Simulation summary

crystal & space group & case & theory & remark & result \\
\hline
bare anatase TiO2(101) & - & reaction Ti(NMe2)3* → Ti(NMe2)2* + NMe2* (further dissociation; following Ti(NMe2)4 → Ti(NMe2)3* + NMe2*; the grafted Ti is bonded to three O of the surface), 1.16 nm² cell & r2SCAN+rVV10 & - & d_N–Ti (newly formed bond, final state) 1.95 Å \\
amorphous In-Ga oxide (In:Ga = 1:5) & - & O atom (bonded to 1 In and 3 Ga; to 1 In and 2 Ga without the defect; 3.19 Å from the defect) at interstitial H (charge -1; as a hydroxyl; nearest metals Ga at 2.4 Å, Ga at 2.7 Å, In at 2.7 Å, Ga at 2.8 Å and In at 3.2 Å) & LAK on r2SCAN geometries & such values missed their lab check; a learned potential made the glass; it may ionize in a larger cell; metals trap two of the electrons, and in HSE06 such forms are almost never as stable as charge +1 & C_Q(¹⁷O) 4.61 MHz \\
HBr adsorbed on bare NiO(100) & - & coverage 0.73 per nm², reacted: split into Br (on Ni) and H (on O), 1 Br-H bond opened & r2SCAN+rVV10 & no Hubbard U & nonlocal correlation contribution to the adsorption energy (dispersion) -0.17 eV \\
silicon dangling bond back-bonded to three silicon atoms near the interface of HfSiO4 with Si(001) & - & 0.6 Å into the Si from interface 1, the upper (001) face of Si against HfSiO4, total charge +1, reaction: Si-H → bare Si + H in a nearby bond & HSE06 + transition-state theory with a kT/h prefactor & one path at one site in one model; this method missed its lab check & log10(k_reverse [s⁻¹]) at 125 °C, incl. ZPE 1.9; log10(k_reverse [s⁻¹]) at 400 °C, incl. ZPE 6.7 \\
silylation channel of the gas-phase Rh(CH2CHCH2)3 + Si2Cl6 reaction leading to Rh(CH2CHCH2)2(SiCl3) + SiCl3CH2CHCH2 & - & - & ωB97X-D3(BJ) & - & length of the new rhodium–silicon bond in the first reaction product 2.24 Å; Mayer bond order between the newly bonded Rh and Si atoms in the first product 0.95; first product's Hirshfeld charge on rhodium 0.23 e; d(Si–C) of the new bond in the second product 1.85 Å; Mayer bond order of the new Si-C bond in the second product 1.10; Hirshfeld charge on Si in the second product 0.36 e \\
W2C & P-31m & Nb migration by the vacancy mechanism, on W's site, paired with a vacancy of W & r2SCAN & this method missed its lab check & activation energy of diffusion at a fixed vacancy concentration 3.02 eV \\
NTa & P-6m2, no. 187 & Br_i, most stable site, Br takes a site of N and pushes that atom out, Br next to 6 N and 6 Ta, host N displaced off the lattice sites, Br taken from Br2 gas & r2SCAN & not checked against measurements; the small cell strains the interstitial, raising its energy & solution energy without ZPE correction 11.79 eV; ZPE-corrected solution energy 11.84 eV \\
amorphous InGaZnO4 with 6.9 OH per nm² & - & C atom (in C4H12HfN2; bonded to 3 H and N; one of 4 alike) of the adsorbed product of the step O-H* + O-Hf(NMe2)3* → (O)2Hf(NMe2)2* + HNMe2 (earlier: Hf(NMe2)4 binds at O-H and loses NMe2 as HNMe2), coverage 0.86 per nm² & r2SCAN ΔSCF on r2SCAN+rVV10 geometries & its lab check passed, but had no case like this; one small patch, and a learned potential made the glass; the surface is metastable, as it has a lower form; the product may have lower forms & binding energy Eb of the carbon 1s level with respect to the vacuum level of the surface without adsorbates (calibrated to one measured line) 290.06 eV \\
hydroxylated α-Al2O3(0001), with 15.3 bridging OH per nm² & - & O atom (in C4H10AlO3; bonded to 2 O) of the adsorbed product of the step O-AlEt2* + O3 → O-AlEt(CH2CH2-OOOH)* (earlier: AlEt3 monomer binds at O-H and loses Et as C2H6), coverage 0.73 per nm² & r2SCAN ΔSCF on r2SCAN+rVV10 geometries & its lab check passed, but had no case like this; the product may have lower forms; less sure, as electrons probably drifted into a level that the hole pulls down & binding energy Eb of the oxygen 1s level with respect to the vacuum level of the surface without adsorbates (calibrated to one measured line) 539.10 eV; ΔEB(O 1s) relative to the substrate line 4.86 eV; ΔBE_final(O 1s) vs. substrate peak -0.08 eV \\
gaseous HfCp(NH2)3 & - & name: triamido(cyclopentadienyl)hafnium & G0W0@ωB97X-D3(BJ)//ωB97X-D3(BJ) & not checked against measurements & vertical ionization energy from occupied level 13 (counted from the HOMO, degenerate levels as one) 22.6 eV; vertical ionization energy from occupied level 14 (counted from the HOMO, degenerate levels as one) 25.0 eV; vertical ionization energy from occupied level 15 (counted from the HOMO, degenerate levels as one) 27.1 eV; vertical ionization energy from occupied level 16 (counted from the HOMO, degenerate levels as one) 39.5 eV \\
hydroxylated α-cristobalite SiO2(101) (single silanols, 4.9 OH/nm²) & - & band of the O-H stretch of weakly hydrogen-bonded OH bonded to Si (one mode per cell) at the reacting site before the step Si-O-H* + HfCl4 → Si-O-HfCl3* + HCl (earlier: SiCl4 binds at O-H and loses Cl as HCl, then H2O replaces the grafted group's Cl with OH, releasing HCl (three times)), 1.6 nm² cell & r2SCAN+rVV10 & - & mean length of the bonds involved in the stretch 0.965 Å; Cartesian interatomic force constant along the bond 48.7 eV/Å²; d(H···O) 2.57 Å \\
Si2Zr & Cmcm, no. 63 & Na_i diffusion, axes c < a < b & PBEsol on r2SCAN geometries & not checked against measurements & migration barrier Em (∥ [001]) 1.07 eV; migration barrier within the (010) plane 1.15 eV; upper bound on the barrier to 3D long-range migration, Em 3.52 eV; solution energy at the highest saddle point, relative to bulk Na 5.56 eV \\
4H-CSi & - & V_Si-S_C associate, on the hexagonal site of C and the quasi-cubic site of Si, net spin 2 μB at charge 0 and 1 μB at charge -1 & HISS & the spin is unsure; such values missed their lab check & E_rel (q = 0, from the q = -1 geometry) 0.45 eV; Huang–Rhys factor on the q = 0 potential energy surface, starting from the q = -1 structure 6.2; effective phonon frequency ħΩ for charge state 0 in the 0/-1 configuration coordinate diagram 67 meV; E_rel (q = -1, from the q = 0 geometry) 0.45 eV; Huang–Rhys factor on the q = -1 potential energy surface, starting from the q = 0 structure 6.0; effective phonon frequency ħΩ for charge state -1 in the 0/-1 configuration coordinate diagram 69 meV \\
In-Zn-O in the amorphous phase (In:Zn at. ratio 1:2) & - & O atom (bonded to 2 In and 2 Zn; 3.05 Å from the defect) at an O vacancy holding one H (charge -1; as H on metal; the missing O was bonded to 2 In and 2 Zn; nearest metals In at 1.9 Å, Zn at 2.1 Å, Zn at 2.1 Å, In at 2.2 Å and Zn at 3.5 Å) & r2SCAN & not checked against measurements; a learned potential made the glass; it may ionize in a larger cell; metals trap two of the electrons, and in HSE06 such forms are almost never as stable as charge +1; without the cell's charged background, about 0.2 eV higher per unit of positive charge; with the core hole its sign may differ & initial-state oxygen 1s core-electron binding energy minus its mean value in the film without defects 0.23 eV; O 1s binding energy shift without final-state effects, relative to the same atom in the absence of the defect -0.01 eV \\
zinc-blende AlAs & F-43m & Be on Al's site next to O on As's site, charge 0, C3v symmetry, local vibrational mode: the 7th highest of 7, 2-fold degenerate, in a phonon gap & r2SCAN & - & modal KE fraction (nearby As, 3rd highest value of 3) 0.04 \\
rhombohedral AlLaO3 & R-3c, no. 167 & V_O, net spin 0 μB at charge +2 and 1 μB at charge +1 & r2SCAN & such values missed their lab check & free-to-bound emission linewidth at 0 K (hole capture in charge state +1) 0.52 eV \\